Calculated properties

r2SCAN+rVV10 run on SnBSe3 (P1) finished: average Sn Bader charge = 0.91 e, average B Bader charge = 0.79 e, average Se Bader charge = -0.56 e
r²SCAN run on Hf3Ti2Bi4 (C2/m) finished: absolute local spin moment on Ti including SOC = 0.81 Bohr magnetons
r²SCAN run on LiThF5 (I41/a) finished: enthalpy of formation = -4.10 eV per atom
r²SCAN run on Mg2AuGa (P21/m) finished: ε_1 at 633 nm = -8.2, optical dielectric constant (imaginary part, 633 nm) = 18
r2SCAN+rVV10 run on Cs5Sb2Br2 (Cmce) finished: magnetization M = 0.00 μ_B/atom
r2SCAN+rVV10 run on C7H14O2Cl2 (P1) finished: electron effective mass in a direction tilted 8 degrees from the a axis = 0.49 m_e, conduction-band effective mass 14° off the ac-plane normal = 2.6 m_e, electron effective mass at 8° from the normal to the ab plane = 4.1 m_e
r2SCAN+rVV10 run on TlBiMgBr6 (P-31c) finished: energy separation between the two highest valence bands = 0.22 eV
r²SCAN run on MoPt2-type Pt2V (Immm) finished: unscreened free-carrier plasma energy ħω_p = 4.29 eV, lowest plasmon energy = 12.23 eV, solar absorptance at zero transmittance = 36 %, T_vis of a 10 nm film = 10 %, mean interband ε″ (800–2500 nm) = 40
r²SCAN run on Al2Sr3SbO9 (P-3m1) finished: elastic stiffness constant C11 = 321 GPa, elastic stiffness constant C12 = 105 GPa, elastic stiffness constant C13 = 90.6 GPa, elastic stiffness constant C33 = 341 GPa, elastic stiffness constant C44 = 101 GPa, elastic stiffness constant C14 = 18.0 GPa
r²SCAN run on ZnBa2SbO6 (R-3m) finished: energy separation to the next valence band of the same spin = 0.00 eV
r²SCAN run on NiCoCr2 (Pmmm) finished: number of electrons in occupied 3d states per Cr atom = 5.1, centroid of the occupied Cr 3d PDOS (E_F = 0) = -2.07 eV, number of electrons in occupied 3d states per Co atom = 7.8, centroid of the occupied Co 3d PDOS (E_F = 0) = -1.83 eV, number of electrons in occupied 3d states per Ni atom = 8.8, centroid of the occupied Ni 3d PDOS (E_F = 0) = -2.22 eV
r2SCAN+U run on WMnYNaO6 (P2_1) finished: electric field gradient V_zz at Na = -0.71 ×10²¹ V/m², sodium electric field gradient (EFG) asymmetry parameter = 0.88, modulus of the sodium nuclear quadrupole coupling e²Qq/h = 1.77 MHz, highest NQR transition frequency for Na = 0.995 MHz, electric field gradient V_zz at Y = -5.63 ×10²¹ V/m², yttrium electric field gradient (EFG) asymmetry parameter = 0.43
r²SCAN run on Sr3Ca2Al5Sn (P-6m2) finished: C_abs/V of a small sphere in water (400–700 nm) = 16 μm²/μm³, C_abs/V of a small sphere in water (700–1350 nm) = 4.9 μm²/μm³
r2SCAN+rVV10 run on SnCuYTe3 (Cmcm) finished: volume per atom = 28.1 A^3/atom
r²SCAN run on ScHf2Ru3 (P-3m1) finished: imaginary part of the dielectric constant due to interband transitions at 3 eV = 16, imaginary part of the dielectric constant due to interband transitions at 5 eV = 16
r²SCAN run on LiAlCr4S8 (F-43m) finished: average Li Bader charge = 0.88 e, average Al Bader charge = 2.33 e, average Cr Bader charge = 1.42 e, average S Bader charge = -1.11 e
r2SCAN+rVV10 run on In3Se (Imm2) finished: imaginary part of the dielectric constant due to interband transitions at 3 eV = 16, imaginary part of the dielectric constant due to interband transitions at 5 eV = 4.6
r²SCAN run on Zr2Mo3Ir (P63/mmc) finished: CIE 1976 lightness = 81, color coordinate a* = 2, b* (CIELAB color) = 0.00, colour coordinate C* (CIELAB) = 2
r2SCAN+rVV10 shifted to the HSE06 gap run on RbGeVTe3 (P2_1/m) finished: refractive index n_b at 589 nm = 2.92, refractive index for 589 nm light polarised at an angle of 35° to the a-axis = 3.19, n at 589 nm along the indicatrix axis 12° from the crystallographic c axis = 3.69
r²SCAN run on AlZnZr2 (Cmmm) finished: imaginary part of the dielectric constant due to interband transitions at 3 eV = 16, imaginary part of the dielectric constant due to interband transitions at 5 eV = 9.2
r²SCAN run on HgRa2F6 (Immm) finished: electron effective mass = 0.69 m_e
r²SCAN run on Al3Rh2Ba3 (Pnma) finished: volume per atom = 26.6 A^3/atom
r²SCAN run on InZrSc (P6_3/mmc) finished: number of electrons in occupied 3d states per Sc atom = 1.8, centroid of the occupied Sc 3d PDOS (E_F = 0) = -1.28 eV, number of electrons in occupied 4d states per Zr atom = 3.1, centroid of the occupied Zr 4d PDOS (E_F = 0) = -1.26 eV, number of electrons in occupied 5s states per In atom = 1.2, centroid of the occupied In 5s PDOS (E_F = 0) = -5.87 eV
r²SCAN run on AlMnNb6 (Pm-3) finished: bulk modulus B = 160 GPa